HISS predicts that In substituting for Sn (6-fold site) in LaRh6Sn4 in P-6m2 (12.5% In) has a density of states N(E) averaged over approximately E$_{F}$ ± 0.4 eV of 0.316 states/eV per atom.